- InCuNi<sub>2</sub>Sb [P3m1, #156]: GGA-PBEsol mean atomic volume 15.6 Å^3/atom
- Ti<sub>3</sub>Hf<sub>2</sub>N<sub>5</sub> [Immm, #71]: PET-OMat-S (machine-learned potential) ΔE<sub>f</sub> -1.78 eV per atom
- ZnMg<sub>3</sub>O<sub>4</sub> [P4/mmm, #123]: HSE06@PBE computed bandgap energy 4.32 eV
- HgZnCd<sub>4</sub>Mg<sub>2</sub>Te<sub>8</sub> [Imm2, #44], (001) plane strained biaxially by -1%: GGA-PBE mean atomic volume 34.7 Å^3/atom
- CrPt2CoO4 [P-1], +2.4% biaxial strain in the (010) plane, other dimensions held: GGA-PBEsol electronic density of states near the Fermi level (within about 0.4 eV) 0.319 states/eV per atom, largest atomic spin magnetic moment 2.207 μB, mean in-plane stress (negative in compression) 13.67 GPa
- Ni<sub>3</sub>PdSiGe<sub>3</sub> [Pm, #6]: optB86b-vdW electronic density of states near the Fermi level (within about 0.2 eV) 0.313 states/eV per atom
- SnTiBa<sub>2</sub>O<sub>6</sub> [Pmm2, #25], uniaxial [001] strain of -1.6%: GGA-PBE mean atomic volume 13.9 Å^3/atom
- cotunnite-type SnCl<sub>2</sub> [Pnma, #62]: rev-vdW-DF2 orientationally averaged effective hole mass (harmonic average) 1.406 mₑ